Calculated properties

* CrIrNi (P2₁/m), (010) face, 4.2-Å-thick slab: HSE06 density of states within about 0.2 eV of the Fermi level 0.613 states/eV per atom
* Ca₂MgPd₂ (Immm), (100) face, 6.5-Å-thick slab: r2SCAN density of states within about 0.2 eV of the Fermi level 0.447 states/eV per atom
* La₂Ni₃Si₂ (C2/m): HISS+SOC density of states within about 0.2 eV of the Fermi level 0.502 states/eV per atom
* 1T-hafnium(IV) telluride, 2D sheet, 1 monolayer: r2SCAN density of states within about 0.2 eV of the Fermi level 0.186 states/eV per atom
* Ti3MoAl2 (P-3m1), (10-10) surface, 7.7 Å film: r2SCAN density of states within about 0.2 eV of the Fermi level 0.833 states/eV per atom
* La₂RhSe (R3̄m), (112̄0) face, 8.2-Å-thick slab: r2SCAN+SOC (remark: doubtful: the average over energy may be far from the value at the Fermi level itself, and can even change the other way) density of states within about 0.2 eV of the Fermi level 0.686 states/eV per atom
* MgZrSb, (100)-cut slab, around 11 Å in thickness, indices relative to the ordered structure's axes, outermost Mg exchanged for Zn: HSE06 density of states within about 0.2 eV of the Fermi level 0.270 states/eV per atom
* Ta₂WC₃ (I4/mmm), (001) face, 19.8-Å-thick slab: LDA (VWN) density of states within about 0.2 eV of the Fermi level 0.376 states/eV per atom
* Ti₂BN (Cmcm), (001) face, 6.0-Å-thick slab: r2SCAN density of states within about 0.2 eV of the Fermi level 0.422 states/eV per atom
* PdNi₂Si₄ (R3̄m): PBEsol density of states within about 0.2 eV of the Fermi level 0.277 states/eV per atom, shear modulus (Hill average) 66.20 GPa, Young's modulus (Hill average) 176.0 GPa, elastic constant C11 246.8 GPa, elastic constant C12 163.2 GPa, elastic constant C13 94.23 GPa
* Fe4Ni (R-3m): SOGGA density of states within about 0.2 eV of the Fermi level 1.117 states/eV per atom, spin polarisation near the Fermi level -68.69 %, largest spin moment on one atom 2.574 μB
* BaPt₄In₆ (I4̄2m), (001) face, 14.9-Å-thick slab: PBEsol density of states within about 0.2 eV of the Fermi level 0.492 states/eV per atom
* ordered Zr₀.₇₅Ti₀.₂₅Te₂ (R3̄m), 2D sheet, 1 monolayer: rVV10 (remark: doubtful) density of states within about 0.2 eV of the Fermi level 0.285 states/eV per atom
* Hf₂Rh₂In (P4/mbm): BLYP (remark: doubtful) density of states within about 0.2 eV of the Fermi level 0.609 states/eV per atom
* SnZn₂Sb₂ (I4cm), (100) face, 8.3-Å-thick slab: BLYP density of states within about 0.2 eV of the Fermi level 0.315 states/eV per atom
* Co4PtNi8 (C2/m), (100) surface, 3.9 Å film: r2SCAN density of states within about 0.2 eV of the Fermi level 0.914 states/eV per atom, spin polarisation near the Fermi level -70.99 %, largest spin moment on one atom 2.164 μB
* Mg₂Au₃Ag₄ (C2/m): r2SCAN density of states within about 0.2 eV of the Fermi level 0.231 states/eV per atom
* AuCuIn, (001)-cut slab, around 14 Å in thickness, indices relative to the ordered structure's axes, outermost In exchanged for Pd: PBEsol (remark: doubtful) density of states within about 0.2 eV of the Fermi level 0.451 states/eV per atom
* Y₅RhPd₄ (P4/mmm), (110) face, 9.8-Å-thick slab: PBEsol density of states within about 0.2 eV of the Fermi level 0.625 states/eV per atom
* PtSbSe (P3m1), (112̄0) face, 11.7-Å-thick slab: PBEsol density of states within about 0.2 eV of the Fermi level 0.294 states/eV per atom
* BaSbAs (P3m1), (112̄0) face, 14.4-Å-thick slab: HSE06 density of states within about 0.2 eV of the Fermi level 0.368 states/eV per atom
* Y₂NBi (P4/nmm): r2SCAN density of states within about 0.2 eV of the Fermi level 0.070 states/eV per atom
* SrRhAs (P6₃/mmc), (112̄0) face, 6.2-Å-thick slab: TM density of states within about 0.2 eV of the Fermi level 0.632 states/eV per atom
* V₃Mo₂Ru (P4/mmm), (110) face, 8.5-Å-thick slab: r2SCAN density of states within about 0.2 eV of the Fermi level 0.862 states/eV per atom